First-principles data

- magnesium titanium nitride Mg₄TiN₄ (P-43m, #215): GGA-PBE volume 12.9 A^3/atom
- strontium hafnium zirconium oxide Sr₂HfZrO₆ (P4/mmm, #123): GGA-PBE heat of formation -3.27 eV atom⁻¹